DFT results

interstitial H near the Ge(111)/GeO2 interface, 2.2 Å into the amorphous GeO2 from interface 1, bonded to 1 O at charge +1, bonded to 1 O at charge -1 by HISS (remark: one site in one model; the H stays a proton, with its electrons on the stack's own atoms; the same calculation in HSE06 missed its lab check) → effective correlation energy U (charge 0) -0.24 eV
N on O's site near the interface of Al2O3 on Al0.25Ga0.75N(0001), 1.0 Å into the amorphous Al2O3 from interface 1, the Ga face, (0001), of Al0.25Ga0.75N against Al2O3, at a site bonded to 2 Al + 1 Ga by TASK (remark: one site in one model; not converged with the cell's size; the same calculation in HSE06 missed its lab check) → effective correlation energy U (charge 0) 1.96 eV
interstitial O near the interface of amorphous Al2O3 on bixbyite In2O3(001), 2.7 Å into the amorphous Al2O3 from interface 2, bonded to 1 Al + 1 In + 1 O at charge +2, bonded to 3 Al at charge -2 by HSE06 hybrid DFT (remark: one site in one model; not converged with the cell's size; its depth differs with its charge; this method missed its lab check) → effective correlation energy U (charge +1) -0.58 eV
interstitial H atom close to the interface between SiO2 and 4H-SiC(1-100), 5.6 Å into the 4H-SiC from interface 2, bonded to 1 C at charge +1, bonded to 4 Si at charge -1 by HISS (remark: one site in one model; the same calculation in HSE06 missed its lab check) → effective correlation energy U (charge 0) -1.35 eV
an O vacancy near the interface of SiO2 on the polar faces of Al0.25Ga0.75N, 5.8 Å into the amorphous SiO2 from interface 2, the N face, (000-1), of Al0.25Ga0.75N against SiO2, at a site bonded to 2 Si by TASK (remark: one site in one model; a nearby site is lower; a lower state of another sort isn't counted; not converged with the cell's size; the same calculation in HSE06 missed its lab check) → effective correlation energy U (charge +1) 0.36 eV
Ga vacancy near the Al2O3/Ga-terminated GaAs(001) interface, 9.0 Å into the GaAs from interface 2, the lower cation-terminated (001) face of GaAs against Al2O3, at a site bonded to 4 As by TASK (remark: one site in one model; the defect moves or rebonds away from this site; not converged with the cell's size; the same calculation in HSE06 missed its lab check) → effective correlation energy U (charge 0) -1.39 eV, effective correlation energy U (charge -1) 0.86 eV
germanium vacancy near the interface of SiO2 with the (001) surface of relaxed Si0.25Ge0.75, 9.0 Å into the Si0.25Ge0.75 from interface 2, at a site bonded to 3 Ge + 1 Si by HISS (remark: one site in one model; a nearby site is lower; a lower state of another sort isn't counted; not converged with the cell's size; the same calculation in HSE06 missed its lab check) → effective correlation energy U (charge 0) 0.24 eV, effective correlation energy U (charge -1) 0.42 eV, effective correlation energy U (charge -2) 0.32 eV
V_As near the HfO2/GaAs(001) interface (Ga-terminated GaAs), 4.7 Å into the GaAs from interface 1, the upper cation-terminated (001) face of GaAs against HfO2, at a site bonded to 4 Ga by r2SCAN meta-GGA (remark: one site in one model; the same calculation in HSE06 missed its lab check) → effective correlation energy U (charge +2) -0.24 eV, effective correlation energy U (charge +1) 0.95 eV
an O vacancy near the interface of HfO2 on GaN(0001), 2.1 Å into the amorphous HfO2 from interface 2, the N face, (000-1), of GaN against HfO2, at a site bonded to 3 Hf by r2SCAN meta-GGA (remark: one site in one model; a lower structure may be missing; the same calculation in HSE06 missed its lab check) → effective correlation energy U (charge +1) 0.45 eV
silicon vacancy near the interface of SiO2 with the (001) surface of relaxed Si0.5Ge0.5, 4.9 Å into the Si0.5Ge0.5 from interface 2, at a site bonded to 2 Ge + 2 Si by TASK (remark: one site in one model; a nearby site is lower; a lower state of another sort isn't counted; not converged with the cell's size; the same calculation in HSE06 missed its lab check) → effective correlation energy U (charge 0) 0.95 eV
interstitial O near the Si(001)/HfSiO4 interface, 0.8 Å into the Si from interface 2, the lower (001) face of Si against HfSiO4, bonded to 2 Si at charge 0, bonded to 1 Hf + 1 Si at charge -2 by TASK (remark: one site in one model; includes a wider rearrangement of the stack; the defect moves or rebonds away from this site; its depth differs with its charge; the same calculation in HSE06 missed its lab check) → effective correlation energy U (charge -1) -2.54 eV
interstitial H near the interface of amorphous HfO2 on amorphous SiO2, 4.0 Å into the amorphous HfO2 from interface 1, bonded to 1 O at charge +2, bonded to 3 Hf at charge -1 by HSE06 hybrid DFT (remark: one site in one model; the H stays a proton, with its electrons on the stack's own atoms; its depth differs with its charge; this method missed its lab check) → effective correlation energy U (charge 0) -3.10 eV
oxygen interstitial near the heterointerface of an amorphous HfO2 film on amorphous InGa3Zn2O8, 5.9 Å into the amorphous InGa3Zn2O8 from interface 1, bonded to 1 Ga + 1 O + 1 Zn at charge 0, bonded to 3 Ga at charge -2 by r2SCAN meta-GGA (remark: one site in one model; includes a wider rearrangement of the stack; the defect moves or rebonds away from this site; not converged with the cell's size; its depth differs with its charge; the same calculation in HSE06 missed its lab check) → effective correlation energy U (charge -1) -0.60 eV
near-interfacial V_O in an amorphous HfO2/Al2O3 bilayer, both layers amorphous, 4.1 Å into the amorphous HfO2 from interface 1, at a site bonded to 3 Hf by HSE06 hybrid DFT (remark: one site in one model; this method missed its lab check) → effective correlation energy U (charge 0) 1.44 eV, effective correlation energy U (charge -1) 0.14 eV
near-interfacial oxygen vacancy in the HfO2/Ge(001) system, 0.2 Å into the amorphous HfO2 from interface 2, the lower (001) face of Ge against HfO2, at a site bonded to 2 Ge + 1 Hf by HSE06 hybrid DFT (remark: one site in one model; includes a wider rearrangement of the stack; the carrier is trapped on other atoms nearby; a lower structure may be missing; this method missed its lab check) → effective correlation energy U (charge +1) -0.73 eV
near-interface V_Ga at Al2SiO5/GaN(0001), 0.8 Å into the GaN from interface 1, the Ga face, (0001), of GaN against Al2SiO5, at a site bonded to 3 N + 1 O by TASK (remark: one site in one model; the defect moves or rebonds away from this site; includes a wider rearrangement of the stack; not converged with the cell's size; a broken-symmetry spin state; the same calculation in HSE06 missed its lab check) → effective correlation energy U (charge +1) -0.70 eV
N on O's site near the interface of Al2O3 on GaN(0001), 1.8 Å into the amorphous Al2O3 from interface 2, the N face, (000-1), of GaN against Al2O3, at a site bonded to 3 Al by r2SCAN meta-GGA (remark: one site in one model; includes a wider rearrangement of the stack; the same calculation in HSE06 missed its lab check) → effective correlation energy U (charge +1) -0.17 eV
H_i near the SiO2/Si0.75Ge0.25(001) interface, Si0.75Ge0.25 strained to Si, 0.9 Å into the amorphous SiO2 from interface 2, bonded to 1 O at charge +1, bonded to 1 Si at charge -1 by r2SCAN meta-GGA (remark: one site in one model; its rebonding leaves an atom further out short of a bond; a lower state of another sort isn't counted; the same calculation in HSE06 missed its lab check) → effective correlation energy U (charge 0) 0.27 eV
hydrogen interstitial near the heterointerface of an amorphous Y2O3 film on amorphous SiO2, 3.8 Å into the amorphous Y2O3 from interface 1, bonded to 1 O at charge +2, bonded to 3 Y at charge -1 by r2SCAN meta-GGA (remark: one site in one model; includes a wider rearrangement of the stack; the H stays a proton, with its electrons on the stack's own atoms; not converged with the cell's size; its depth differs with its charge; the same calculation in HSE06 missed its lab check) → effective correlation energy U (charge 0) -2.11 eV
near-interfacial V_O in an amorphous La2O3/HfO2 bilayer, both layers amorphous, 2.3 Å into the amorphous La2O3 from interface 1, at a site bonded to 4 La by r2SCAN meta-GGA (remark: one site in one model; a lower electronic state wasn't relaxed; includes a wider rearrangement of the stack; the same calculation in HSE06 missed its lab check) → effective correlation energy U (charge 0) 0.31 eV
near-interface V_Al in a pseudomorphic Al0.25Ga0.75N/GaN(0001) heterostructure, 1.6 Å into the Al0.25Ga0.75N from interface 1, the Ga face, (0001), of GaN against Al0.25Ga0.75N, at a site bonded to 4 N by TASK (remark: one site in one model; the same calculation in HSE06 missed its lab check) → effective correlation energy U (charge -1) 0.38 eV, effective correlation energy U (charge -2) 0.36 eV
H interstitial near where pseudomorphic Al0.25Ga0.75As meets the (001) face of GaAs, 7.0 Å into the GaAs from interface 2, bonded to 1 As + 1 Ga at charge +1, bonded to 1 Ga at charge -1 by HISS (remark: one site in one model; its depth differs with its charge; the same calculation in HSE06 missed its lab check) → effective correlation energy U (charge 0) -0.81 eV
interstitial O near the interface of amorphous ZrO2 on amorphous Al2O3, 0.9 Å into the amorphous Al2O3 from interface 1, bonded to 2 Al + 1 Zr at charge +2, bonded to 3 Al at charge -2 by r2SCAN meta-GGA (remark: one site in one model; the defect moves or rebonds away from this site; not converged with the cell's size; its depth differs with its charge; the same calculation in HSE06 missed its lab check) → effective correlation energy U (charge 0) 1.67 eV, effective correlation energy U (charge -1) -1.18 eV
germanium substituting for indium near the interface of amorphous HfO2 on amorphous In3GaZn2O8, 0.7 Å into the amorphous In3GaZn2O8 from interface 2, at a site bonded to 6 O by TASK (remark: one site in one model; the same calculation in HSE06 missed its lab check) → effective correlation energy U (charge 0) -1.12 eV